Calculated properties

PBE0-D3(BJ)//ωB97X-D3(BJ) gives the gas-phase pre-insertion complex of WOF4 and SiHCl leading to WO(SiHClF)F3 (spin multiplicity 1) (remark: not checked against measurements) a relative enthalpy at 298 K (vs. separated reactants) of -63.2 kJ mol⁻¹.
r2SCAN ΔSCF on HSE06 geometries predicts that a Hf atom (bonded to 8 O at 2.05 to 2.60 Å; 3.3 Å from the defect's centre; 1.4 Å into the monoclinic HfO2 from the interface) at an O vacancy with added N (charge +2; spin moment 1 μB; 0.3 Å into the amorphous SiO2 from the interface) in a stack of monoclinic HfO2(001) slab supported on non-crystalline SiO2 (remark: atoms' shifts narrowly missed their lab check; one small model of the interface; the mean of any spin-split line; includes a wider rearrangement of the stack; atoms move off their sites; the frozen core made Hf's shifts 21% too large in test molecules) has a Hf 4f BE shift vs. the mean BE inside defect-free m-HfO2 of 1.04 eV.
PW6B95-D3(BJ)//ωB97X-D3(BJ) predicts that the gas-phase reaction of Ru(PF3)4 with HCl giving the oxidative-addition product RuHCl(PF3)4 (remark: the same calculation in ωB97M-V missed its lab check on activation energies) has an enthalpy barrier at 298 K with respect to the free reactants on the singlet potential energy surface of -37.3 kJ mol⁻¹.
PBEsol gives H diffusion along the coincidence interface of Al(111) with Ti-terminated TiN(111) (matched at 13:12 surface cells, rotated by 16.1°, TiN strained by -1.7% and -1.7%) (remark: the same calculation in r2SCAN missed its lab check; an idealized interface) an energy of H in the substitutional position above its ground-state configuration there of 0.69 eV and a relative stability of the H interstitial (energy above the lowest-energy H state there) of 0.00 eV.
transition-state theory on PBEsol gives a single Pt adatom at a B step (with a triangular microfacet) of Rh(111) (remark: the same calculation in r2SCAN+rVV10 missed its lab check on barriers) a per-path rate constant for hopping along the foot of the step at 25 °C of 0.011 s⁻¹, a per-path rate constant for hopping along the foot of the step at 100 °C of 7.8 s⁻¹, a per-path rate constant for hopping along the foot of the step at 250 °C of 14000 s⁻¹ and a per-path rate constant for hopping along the foot of the step at 400 °C of 850000 s⁻¹.
LDA on r2SCAN+rVV10 geometries predicts that a short-circuited ZrB2(0001)/HfO2(001)/ZrB2(0001) capacitor with a polar Pca2_1 film and B-terminated electrodes (8 cation monolayers, single-domain state, abrupt contacts to AlB2-type ZrB2 strained onto the film, P defined relative to centrosymmetric cubic fluorite) (remark: the same calculation in HSE06 missed its lab check) has a Φ_n (P pointing toward the interface) of 3.02 eV and a hole Schottky barrier height with polarization pointing toward the interface of 1.39 eV.
r²SCAN predicts that vacancy-mediated migration of Li in Ni3Si (trinickel silicide) (Pm-3m, #221) (on the Ni sublattice, in a pair with one Ni vacancy) (remark: not checked against measurements) has a solute–vacancy binding energy (positive = attractive) of 0.05 eV.
r²SCAN predicts that an O atom (bonded to 2 In and 2 Zn; 2.87 Å from the defect) at an O vacancy holding two H (charge +2; as one H on metal and a hydroxyl; the missing O was bonded to 2 In and 2 Zn; nearest metals In at 2.1 Å, Zn at 2.1 Å, Zn at 2.4 Å, In at 2.8 Å and Zn at 3.0 Å) in amorphous In-Zn mixed oxide with a molar In-to-Zn ratio of 1:2 (remark: such values missed their lab check; a learned potential made the glass) has a ¹⁷O C_Q of 1.85 MHz and an electric-field-gradient (EFG) asymmetry η of 0.69.
TASK predicts that the V_O + 2H defect close to the β-Ga2O3(-201)/amorphous Al2O3 interface (3.1 Å deep in a-Al2O3, measured from interface 1) (remark: one site in one model; one charge is only metastable; its depth differs with its charge; the same calculation in HSE06 missed its lab check) has a (+3/+2) CTL referenced to the VBM of β-Ga2O3 of -0.48 eV.
r2SCAN+rVV10 + transition-state theory with a kT/h prefactor gives an O vacancy near the interface of SiO2 on the polar faces of GaN (2.8 Å into the amorphous SiO2 from interface 2, the N face, (000-1), of GaN against SiO2, total charge 0, reaction: Si-Si + H2 → Si-H + H-Si) (remark: one path at one site in one model; not checked against measurements) a log10 of the forward rate constant (s⁻¹) from the ZPE-corrected barrier at 125 °C of -1.7, a log10 of the forward rate constant (s⁻¹) from the ZPE-corrected barrier at 400 °C of 4.5, a log10 k_−1 (k_−1 in s⁻¹, reverse step, ZPE-corrected) at 125 °C of -20.7 and a log10 k_−1 (k_−1 in s⁻¹, reverse step, ZPE-corrected) at 400 °C of -6.7.
HISS + one-dimensional multiphonon theory with HSE06 coupling predicts that Ga on Al's site next to interstitial H in α-Al2O3 (R-3c) (net spin 1 μB at charge 0 and 0 μB at charge -1) (remark: one charge is never the lowest (negative U); such values missed their lab check badly, and real capture can be far faster) has a direct NMP electron capture cross section, 300 K, charge state 0 of 4.3e-17 cm².
HISS + one-dimensional multiphonon theory with HSE06 coupling predicts that the point defect Va_C in 3C-silicon carbide (spin state with total moment 1 μB for defect charge +1 and 0 μB for defect charge 0) (remark: a lower electronic state was found; other routes probably dominate; depends on where the coupling is taken; such values missed their lab check badly, and real capture can be far faster) has a direct NMP electron capture cross section, 300 K, charge state +1 of 5.2e-19 cm².